Simulation summary

Q: What does r2SCAN meta-GGA give for tetragonal Ca2ZnIn8 [#123]?
A: The reflectivity at 450 nm is 77 %, the reflectivity at 550 nm is 77 %, the reflectivity at 633 nm is 81 % and the reflectivity at 650 nm is 82 %.

Q: What does r2SCAN meta-GGA give for tetragonal CaRhGa3 [#107]?
A: The reflectivity at 450 nm is 54 %, the reflectivity at 550 nm is 72 %, the reflectivity at 633 nm is 73 % and the reflectivity at 650 nm is 73 %.

Task: estimate the r2SCAN meta-GGA result for Hf2Cu7 [C2/m].
Answer: reflectivity at 450 nm 53 %, reflectivity at 550 nm 57 %, reflectivity at 633 nm 62 % and reflectivity at 650 nm 62 %

Q: What does r2SCAN meta-GGA give for monoclinic FeCuP6 [#12]?
A: The reflectivity at 450 nm is 47 %, the reflectivity at 550 nm is 45 %, the reflectivity at 633 nm is 45 % and the reflectivity at 650 nm is 45 %.